DFT results

rVV10 gives Mo2ReS8V in Imm2 a formation enthalpy of -0.93 eV per atom.

r2SCAN+rVV10 gives CaCo2LaSi4 in Amm2 a formation enthalpy of -0.59 eV per atom.